Simulation summary

the aqueous cleavage of the Si-O bond of SiF3-OZr(OH)3 (a cluster model of a silicate of Zr) by F⁻ (3 further explicit waters, etchant at 1 mol/L, associative path) was studied in ωB97M-V/SMD//B3LYP-D4 (remark: this method missed its lab check; includes the metal's uptake of water; the metal may hold too few waters; forms with a further bridge, which can be much lower, were left out), where its Gibbs free energy of association of the separated reactants into the reactant complex at 25 °C equals -30.9 kJ/mol, its Gibbs free energy of the first transition state (Si-F bond formation) relative to the separated reactants at 25 °C equals -28.7 kJ/mol, its Gibbs free energy of the first intermediate (adduct) relative to the separated reactants at 25 °C equals -51.0 kJ/mol, its ΔG(TS2, 2 H transfers) vs. separated reactants at 25 °C equals -12.5 kJ/mol, its ΔG(IM2) relative to isolated reactants (adduct, T = 25 °C) equals -33.4 kJ/mol and its G_rel of TS3 (Si–O formation + H transfer, 25 °C, zero at isolated reactants) equals -15.3 kJ/mol.
the breaking of the In-As bond in a cluster model of InAs, In(OH)2(H2O)-AsH2, on reaction with OH⁻ in the aqueous phase (1 additional explicit water molecule(s), etchant 1 mol/L, hydrolysis pathway) was studied in ωB97M-V/SMD//B3LYP-D4 (remark: this method missed its lab check; includes the metal's uptake of water; the metal may hold too few waters; with so few waters the separated reactants lie too high, so the etchant seems too reactive), where its Gibbs free energy of association of the separated reactants into the reactant complex at 25 °C equals -50.5 kJ/mol, its G(TS1) − G(separated reactants) for In–As scission at 25 °C equals 53.1 kJ/mol, its intermediate Gibbs energy measured from the separated reactants, with the bond broken and no new group other than water on the metal, 25 °C equals 45.3 kJ/mol, its G(TS2) − G(separated reactants) for H transfer at 25 °C equals 56.9 kJ/mol and its Gibbs free energy change from the separated reactants to the product complex at 25 °C equals -7.0 kJ/mol.
the aqueous cleavage of the Si-N bond of SiCl(OH)2-NHSiH3 (a cluster model of nitride with leftover Cl) by HO2⁻ (keeping its O-O bond) (3 additional explicit water molecules, 1 M etchant, associative mechanism) was studied in ωB97M-V/SMD//B3LYP-D4 (remark: this method missed its lab check), where its Gibbs free energy of association of the separated reactants into the reactant complex at 25 °C equals -26.3 kJ/mol, its Gibbs free energy of the first transition state (Si-O bond formation) relative to the separated reactants at 25 °C equals 17.0 kJ/mol, its Gibbs free energy of the first intermediate (adduct) relative to the separated reactants at 25 °C equals -36.4 kJ/mol, its G(TS2) − G(separated reactants) for H transfer at 25 °C equals 28.1 kJ/mol, its ΔG(IM2) relative to isolated reactants (adduct, T = 25 °C) equals -0.1 kJ/mol and its free energy of the third activated complex (H transfer) relative to the sum of the individual reactant free energies at 25 °C equals 21.4 kJ/mol.
Within ωB97M-V/SMD//B3LYP-D4, Ga–N bond cleavage in Ga(OH)2(H2O)-NHGa(OH)2(H2O) (GaN cluster model) by acetic acid in aqueous solution (3 additional explicit waters, etchant concentration 1 mol/L, via initial coordination of the entering group to the metal) (remark: this method missed its lab check; includes the metal's uptake of water; the metal may hold too few waters; forms with a further bridge, which can be much lower, were left out) is found to have a Gibbs free energy of association of the separated reactants into the reactant complex at 25 °C of -9.2 kJ/mol, a Gibbs energy with respect to the infinitely separated reactants of the intermediate with the bond intact and a new group other than water coordinated to the metal at 25 °C of -20.7 kJ/mol and a Gibbs free energy change from the separated reactants to the product complex at 25 °C of -35.2 kJ/mol.
Within ωB97M-V/C-PCM//B3LYP-D4, HF attack on cluster-modeled low-k organosilicate (Si(CH3)(OH)2-CH3) in water with Si-C bond rupture (dissociative reaction path, 1 M etchant, 3 added explicit waters) (remark: this method missed its lab check) is found to have a Gibbs free energy of association of the separated reactants into the reactant complex at 25 °C of 19.8 kJ/mol, a Gibbs energy of the first transition state relative to the separated reactants (Si-C breaks and 3 H transfers, 25 °C) of 168.7 kJ/mol, a Gibbs free energy of the intermediate (bond cleaved, nothing in its place) relative to the separated reactants at 25 °C of 116.0 kJ/mol and a Gibbs free energy change from the separated reactants to the product complex at 25 °C of -99.3 kJ/mol.
Within r2SCAN-D4/SMD//B3LYP-D4, water-induced Si–Si bond scission in the SiH2(SiH3)-SiH3 cluster model of silicon in aqueous solution (model with 2 extra explicit waters, reacting directly in pure water without forming an adduct) (remark: this method missed its lab check) is found to have a Gibbs free energy of association of the separated reactants into the reactant complex at 25 °C of 23.3 kJ/mol, a free-energy level of the transition state relative to the separated reactants, Si-O bond making with Si-Si scission and H transfer, 25 °C of 142.7 kJ/mol and a Gibbs free energy change from the separated reactants to the product complex at 25 °C of -37.8 kJ/mol.
H3O⁺-mediated Si–N bond hydrolysis in SiF3–NHBH2 (SiBN cluster model) in aqueous solution (3 additional explicit water molecules, 1 M etchant, associative mechanism) was studied in PBE0-D3(BJ)/SMD//B3LYP-D4 (remark: this method missed its lab check; probably too high, as the hydronium must stay beside the bond), where its Gibbs free energy of association of the separated reactants into the reactant complex at 25 °C equals 33.6 kJ/mol, its Gibbs free energy of the first transition state (Si-O bond formation) relative to the separated reactants at 25 °C equals 56.2 kJ/mol, its Gibbs free energy of the first intermediate (adduct) relative to the separated reactants at 25 °C equals 54.7 kJ/mol, its Gibbs free energy of TS2 (Si–O bond formation) relative to the separated reactants at 25 °C equals 96.5 kJ/mol, its ΔG(IM2) relative to isolated reactants (adduct, T = 25 °C) equals 82.8 kJ/mol and its free energy of the third activated complex (H transfer) relative to the sum of the individual reactant free energies at 25 °C equals 83.0 kJ/mol.
H3PO4-driven scission of the Ge–O bond of Ge(GeH3)2(OH)–OGeH3, a cluster model of native germanium oxide, in aqueous solution (3 additional explicit water molecules, 1 M etchant, associative mechanism) was studied in PBE0-D3(BJ)/SMD//B3LYP-D4 (remark: this method missed its lab check), where its Gibbs free energy of association of the separated reactants into the reactant complex at 25 °C equals -3.2 kJ/mol, its ΔG_TS1 referenced to the separate reactants (Ge–O bond making and H transfer, T = 25 °C) equals 36.5 kJ/mol, its Gibbs free energy of the first intermediate (adduct) relative to the separated reactants at 25 °C equals 19.0 kJ/mol, its G(TS2) − G(separated reactants) for H transfer at 25 °C equals 33.7 kJ/mol, its ΔG(IM2) relative to isolated reactants (adduct, T = 25 °C) equals 33.3 kJ/mol and its TS3 free energy relative to infinitely separated reactants (Ge–O scission with 2 H transfers, T = 25 °C) equals 24.3 kJ/mol.
the combined attack of H3PO4(aq) and H3O⁺(aq) that cleaves the Si–N bond in silicon nitride modeled as the cluster Si(NH2)2(OH)-NHSiH3 (3 additional explicit water molecules, 1 M preassociated etchant, associative pathway) was studied in ωB97M-V/SMD//B3LYP-D4 (remark: this method missed its lab check), where its Gibbs free energy of association of the separated reactants into the reactant complex at 25 °C equals -20.8 kJ/mol, its Gibbs free energy of the first transition state (Si-O bond formation) relative to the separated reactants at 25 °C equals -19.8 kJ/mol, its G(TS2) − G(separated reactants) for H transfer at 25 °C equals -35.9 kJ/mol, its ΔG(IM2) relative to isolated reactants (adduct, T = 25 °C) equals -59.4 kJ/mol and its free energy of the third activated complex (H transfer) relative to the sum of the individual reactant free energies at 25 °C equals -44.0 kJ/mol.
Within r2SCAN-D4/SMD//B3LYP-D4, aqueous etching of the Si-Si bond of an edge SiH(OH)-Si on a ten-atom silicon cage capped with H (a cluster model of a (100) silicon face) by neutral HF with H3O⁺ (3 additional explicit water molecules, 1 M preassociated etchant, associative pathway) (remark: this method missed its lab check) is found to have a Gibbs free energy of association of the separated reactants into the reactant complex at 25 °C of 21.0 kJ/mol, a ΔG_TS1 referenced to the separate reactants (Si–F bond making and H transfer, T = 25 °C) of 73.0 kJ/mol, a relative Gibbs energy of the intermediate adduct (25 °C, separated reactants taken as zero) of 67.9 kJ/mol, a relative Gibbs energy of TS2 at 25 °C (Si-Si bond cleavage and 2 H transfers, separated reactants = 0) of 102.6 kJ/mol and a Gibbs free energy change from the separated reactants to the product complex at 25 °C of -60.1 kJ/mol.
Within ωB97M-V/C-PCM//B3LYP-D4, the HF-assisted oxidation by H2O2 in water of the Si-Ge bond in a SiH(GeH3)(OH)-GeH3 cluster representing SiGe (stepwise oxidation mechanism, with 3 additional explicit waters, etchant as a preformed complex at 1 M) (remark: this method missed its lab check) is found to have a Gibbs free energy of association of the separated reactants into the reactant complex at 25 °C of 33.8 kJ/mol, a ΔG_TS1 vs. isolated reactants (Si–O bond making plus 5 H transfers, T = 25 °C) of 75.2 kJ/mol, a relative Gibbs energy of the intermediate adduct (25 °C, separated reactants taken as zero) of 41.5 kJ/mol, a Gibbs energy of the second transition state relative to the separated reactants, Ge-O forms, Si-Ge breaks, O-O breaks and 3 H transfers, 25 °C of 80.6 kJ/mol and a Gibbs free energy change from the separated reactants to the product complex at 25 °C of -439.3 kJ/mol.
Within ωB97M-V/C-PCM//B3LYP-D4, the Si–H hydrolysis step for Si(SiH3)F2-H in water, facilitated by H3PO4 (silicon cluster model) (3 additional explicit water molecules, 1 M etchant, associative mechanism) (remark: this method missed its lab check) is found to have a Gibbs free energy of association of the separated reactants into the reactant complex at 25 °C of 17.0 kJ/mol, a ΔG_TS1 referenced to the separate reactants (Si–O bond making and H transfer, T = 25 °C) of 69.0 kJ/mol, a relative Gibbs energy of the intermediate adduct (25 °C, separated reactants taken as zero) of 47.3 kJ/mol, a ΔG_TS2 (Si-H breaking + H transfer, T = 25 °C, relative to the free reactants) of 71.8 kJ/mol and a Gibbs free energy change from the separated reactants to the product complex at 25 °C of -76.3 kJ/mol.
Ge–Sn oxidation by HO2⁻(aq) in GeSn modeled as the GeF3-SnH3 cluster (3 extra explicit H2O, [etchant] = 1 M, multistep oxidation pathway) was studied in PBE0-D3(BJ)/SMD//B3LYP-D4 (remark: this method missed its lab check), where its Gibbs free energy of association of the separated reactants into the reactant complex at 25 °C equals 58.6 kJ/mol, its Gibbs free energy of the first intermediate (adduct) relative to the separated reactants at 25 °C equals 27.0 kJ/mol, its ΔG(IM2) relative to isolated reactants (adduct, T = 25 °C) equals -14.2 kJ/mol, its free energy of the third transition state (Ge-O bond breaking) with respect to the isolated reactants at 25 °C equals -12.7 kJ/mol, its Gibbs free energy of the third intermediate (adduct) relative to the separated reactants at 25 °C equals -32.0 kJ/mol and its Gibbs energy of the fourth transition state relative to the separated reactants (Sn-O forms, Ge-Sn breaks and Ge-O breaks, 25 °C) equals 17.8 kJ/mol.
Within PBE0-D3(BJ)/SMD//B3LYP-D4, the H2SO4-assisted Si(NHSiH3)2(OH)-NHSiH3 + H2O reaction (aqueous Si–N cleavage, silicon nitride cluster model) (3 additional explicit water molecules, 1 M preassociated etchant, associative pathway) (remark: this method missed its lab check) is found to have a Gibbs free energy of association of the separated reactants into the reactant complex at 25 °C of 5.8 kJ/mol.
the aqueous cleavage of the Si-O bond of Si(OH)3-OSi(CH3)3 (a cluster model of a silylated oxide or low-k film) by water (3 further explicit waters, in pure water, associative path) was studied in ωB97M-V/C-PCM//B3LYP-D4 (remark: this method missed its lab check), where its Gibbs free energy of association of the separated reactants into the reactant complex at 25 °C equals 16.0 kJ/mol, its Gibbs free energy of the first intermediate (adduct) relative to the separated reactants at 25 °C equals 107.3 kJ/mol, its ΔG(IM2) relative to isolated reactants (adduct, T = 25 °C) equals 81.5 kJ/mol and its Gibbs free energy change from the separated reactants to the product complex at 25 °C equals 28.6 kJ/mol.
aqueous-phase scission of the silicon–oxygen bond in Si(OH)F2-OSiH3 (a molecular model for SiO2) by H3PO4 (2 additional explicit water molecules, 1 M etchant, associative mechanism) was studied in PBE0-D3(BJ)/SMD//B3LYP-D4 (remark: this method missed its lab check), where its Gibbs free energy of association of the separated reactants into the reactant complex at 25 °C equals 3.6 kJ/mol, its Gibbs free energy of the first transition state (Si-O bond formation) relative to the separated reactants at 25 °C equals 24.9 kJ/mol, its Gibbs free energy of the first intermediate (adduct) relative to the separated reactants at 25 °C equals 13.1 kJ/mol, its ΔG(IM2) relative to isolated reactants (adduct, T = 25 °C) equals 45.9 kJ/mol and its Gibbs free energy change from the separated reactants to the product complex at 25 °C equals 25.4 kJ/mol.